Computed values

| Crystal | Symmetry | Functional | Result |
|---|---|---|---|
| BiSb3S6 | R3m, #160 | PBE+D3(BJ) | volume 24.0 Å³/atom |
| Pb2HfZrO6 | I4mm, #107 | GGA-PBE | hole mass (harmonic mean over directions) 0.586 m_e |